DFT results

1. GeSi2 in P-3m1, (0001) in-plane biaxial strain of +2.4%, no out-of-plane cell relaxation: PBEsol E(ε) − E(0) 15.78 meV atom⁻¹, mean biaxial stress (tension positive) 4.784 GPa
2. PtZn7 in Fm-3m, +1% biaxial strain in the (110) plane: SevenNet-0 (machine-learned potential) E(ε) − E(0) 0.078 meV atom⁻¹, mean biaxial stress (tension positive) 0.136 GPa
3. V3Se in I-42m, uniaxially strained by +1.5% along [001]: PET-MAD-S 1.6 (machine-learned potential) E(ε) − E(0) 1.925 meV atom⁻¹, uniaxial stress σ (positive in tension) 3.018 GPa
4. NbV3Mo2Si2 in Pmm2, uniaxially strained by +1% along [010]: MACE-MPA-0 (machine-learned potential) E(ε) − E(0) 1.488 meV atom⁻¹, uniaxial stress σ (positive in tension) 3.278 GPa
5. ThZrTiO6 in Cm, [100] axis strained by +1.6%, remaining dimensions unchanged: r2SCAN+rVV10 E(ε) − E(0) 2.816 meV atom⁻¹, uniaxial stress σ (positive in tension) 3.969 GPa
6. β-HgS in F-43m, -2.4% uniaxial strain along [111]: PET-OMat-S+D3(BJ) (machine-learned potential) E(ε) − E(0) 2.964 meV atom⁻¹, uniaxial stress σ (positive in tension) -1.514 GPa
7. Ag2GeTe3 in Cmc21, -3% biaxial strain in the (100) plane: r2SCAN E(ε) − E(0) 11.42 meV atom⁻¹, mean biaxial stress (tension positive) -1.868 GPa
8. C4Br4S3 in P-1, biaxially strained by -0.75% in the (010) plane: rVV10 E(ε) − E(0) 0.182 meV atom⁻¹, mean biaxial stress (tension positive) -0.177 GPa
9. orthopyroxene magnesium metagermanate, biaxially strained by -2.25% in the (001) plane: PBEsol E(ε) − E(0) 7.667 meV atom⁻¹, mean biaxial stress (tension positive) -4.866 GPa
10. Sc2ZnSb4 in P-4m2, +0.8% biaxial strain in the (001) plane: PBEsol (remark: doubtful) E(ε) − E(0) 0.936 meV atom⁻¹
11. BaNiO3 in P63mc, +2.25% biaxial strain in the (0001) plane, other dimensions held: PBEsol (remark: doubtful) E(ε) − E(0) 7.967 meV atom⁻¹
12. Cr8Co in I4/mmm, biaxially strained by +3% in the (001) plane: MEAM (force field) E(ε) − E(0) 20.12 meV atom⁻¹, mean biaxial stress (tension positive) 8.563 GPa
13. In2Al5P5Sb2 in R3m, +3% uniaxial strain along [11-20]: r2SCAN E(ε) − E(0) 6.761 meV atom⁻¹, uniaxial stress σ (positive in tension) 2.933 GPa
14. Sr2CuO2I in R-3m, biaxially strained by -2.4% in the (0001) plane: PBEsol E(ε) − E(0) 9.236 meV atom⁻¹, mean biaxial stress (tension positive) -2.572 GPa
15. NaSrHfNbO6 in F-43m, (001) in-plane biaxial strain of +3%, no out-of-plane cell relaxation: PBEsol E(ε) − E(0) 30.24 meV atom⁻¹, mean biaxial stress (tension positive) 11.78 GPa
16. Al4InP2Sb3 in Imm2, +1.5% uniaxial strain along [001], other dimensions held: vdW-DF2 E(ε) − E(0) 1.500 meV atom⁻¹, uniaxial stress σ (positive in tension) 1.117 GPa